Calculated properties

With HSE, we obtain for La1 O8 P2 Sc1(101̄2) surface (space group P3̄m1) (terminated by O over PO₃, from the bulk band edges) an ionization potential (IP) of 8.43 eV.
With HSE, we obtain for Bi1 Cu2 O4(211) surface (space group I4₁/a) (terminated by BiO over O, from the bulk band edges) an ionization potential (IP) of 5.92 eV.
Calculations on B1 O1 S1(011̄) surface (space group P1) (terminated by O over O and 2 B, from the bulk band edges) with r2SCAN+rVV10 yield an ionization potential (IP) of 5.90 eV.
With HSE, we obtain for vanadium dioxide(110) surface (space group I4/m) (terminated by O over V, from the bulk band edges) an ionization potential (IP) of 7.35 eV.
Calculations on As1 Ru1 V1(110) surface (space group F4̄3m) (terminated by As1 Ru1 V1 over As1 Ru1 V1, from the bulk band edges) with HSE yield an ionization potential (IP) of 4.53 eV.
With r²SCAN, we obtain for B4 S7 Sr1(010) surface (space group Pmn2₁) (terminated by 2 S over SrB₂S, from the bulk band edges) an ionization potential (IP) of 5.82 eV.
With r²SCAN, we obtain for hexagonal potassium fluorosilicate(213̄0) surface (space group P6₃mc) (terminated by F over F, half a layer of F, half a layer of K, half a layer of F, F, KSi and F, from the bulk band edges) an ionization potential (IP) of 8.87 eV.
With HSE, we obtain for Ag1 As1 Rb2 S4(001) surface (space group P1̄) (terminated by S over Rb, from the bulk band edges) an ionization potential (IP) of 5.02 eV.
With HSE, we obtain for Cd1 Cu2 S4 Si1(103) surface (space group I4̄2m) (terminated by Cu over S, from the bulk band edges) an ionization potential (IP) of 6.00 eV.
Calculations on Ag2 Al1 Ga1 O4(112̄0) surface (space group P3̄m1) (terminated by Ag2 Al1 Ga1 O4 over Ag2 Al1 Ga1 O4, from the bulk band edges) with HSE yield an ionization potential (IP) of 6.02 eV.
Calculations on the (100) facet of usovite (Ba₂CaMgAl₂F₁₄) (terminated by F over Ba, from the bulk band edges) with HSE yield an ionization potential (IP) of 8.99 eV.
With r2SCAN+U, we obtain for Ba2 Co1 La2 O12 Te2(011̄5) surface (space group R3̄) (terminated by LaO₂ over Ba, from the bulk band edges) an ionization potential (IP) of 4.98 eV.
With HSE, we obtain for Cd1 Ga1 Sb1 Se1(011̄8) surface (space group R3m) (terminated by CdGaSb over Se, from the bulk band edges) an ionization potential (IP) of 5.12 eV.
With r²SCAN, we obtain for disodium chromate(001) surface (space group Cmcm) (terminated by half a layer of Na over O, from the bulk band edges) an ionization potential (IP) of 6.42 eV.
With HSE, we obtain for the (001) surface of Ba2CaO2F2 (space group I4/mmm) (ending in F over Ba, from the bulk band edges) an ionization potential (IP) of 4.51 eV.
With HSE, we obtain for the (001) surface of La2SnO5 (space group Pnma) (ending in O over O and Sn, from the bulk band edges) an ionization potential (IP) of 6.58 eV.
With r2SCAN+rVV10, we obtain for Ba4 S1 Se2 Te1(013) surface (space group Imma) (terminated by half a layer of Ba over Te₂SeS, from the bulk band edges) an ionization potential (IP) of 4.05 eV.
Calculations on Ba1 Cu1 O7 P2(001) surface (space group P1̄) (terminated by CuPO₃ over O, from the bulk band edges) with HSE yield an ionization potential (IP) of 8.56 eV.
Calculations on S4 Sc2 Sr1(101) surface (space group Pnma) (terminated by S over ScS, S and S, from the bulk band edges) with r²SCAN yield an ionization potential (IP) of 6.45 eV.
With r²SCAN, we obtain for ternary skutterudite Rh₂Ge₃Se₃(011̄2) surface (space group R3̄) (terminated by Se over 2 Ge, from the bulk band edges) an ionization potential (IP) of 4.82 eV.
With r²SCAN, we obtain for barium antimonate(101̄1) surface (space group P3̄1m) (terminated by 2 O over Sb, from the bulk band edges) an ionization potential (IP) of 7.72 eV.
Calculations on Ga4 Sb2 Se1 Sn1(101) surface (space group I4̄2m) (terminated by half a layer of Sn over Ga, from the bulk band edges) with HSE yield an ionization potential (IP) of 4.65 eV.
Calculations on rhombohedral lanthanum orthoferrite(101̄4) surface (terminated by O over LaFeO, from the bulk band edges) with HSE yield an ionization potential (IP) of 6.53 eV.
Calculations on silver gallium oxide(100) surface (space group Pna2₁) (terminated by O over Ga, AgO and AgGaO, from the bulk band edges) with HSE yield an ionization potential (IP) of 7.15 eV.
Measurements on GaS (P63/mmc) find an ionisation energy of 6.5 eV. Calculations on the (0001) surface of GaS (space group R-3m) (ending in S over Ga, from the bulk band edges) with HSE yield an ionization potential (IP) of 6.06 eV.
Calculations on the (101) surface of AgMg2AlSe4 (space group I-42m) (ending in half a plane of Ag over Se, from the bulk band edges) with r2SCAN+rVV10 yield an ionization potential (IP) of 6.07 eV.
Calculations on O4 Ta1 V1(001) surface (space group P2₁/c) (terminated by 2 O over TaV, from the bulk band edges) with r2SCAN+U yield an ionization potential (IP) of 5.48 eV.
With r2SCAN+U+rVV10, we obtain for the (010) surface of NH4CoPO4·H2O (space group Pmn21) (ending in 2 H over N, 2 H and O, from the bulk band edges) an ionization potential (IP) of 3.40 eV.
Calculations on ordered Mg₀.₇₅Zn₀.₂₅O(111) surface (space group P4/mmm) (terminated by MgO over MgO and MgO, from the bulk band edges) with HSE yield an ionization potential (IP) of 5.46 eV.
With r²SCAN, we obtain for Co5 Sb5 V4(312) surface (space group I4̄) (terminated by CoSb over V₄Co₃Sb₄, from the bulk band edges) an ionization potential (IP) of 4.80 eV.
With r²SCAN, we obtain for B6 Ba3 F2 O11(101̄) surface (space group P2₁) (terminated by 3 O over O, from the bulk band edges) an ionization potential (IP) of 6.74 eV.
Calculations on yttrium scandate(101̄2) surface (space group P6₃/mmc) (terminated by half a layer of O over ScO, from the bulk band edges) with HSE yield an ionization potential (IP) of 6.97 eV.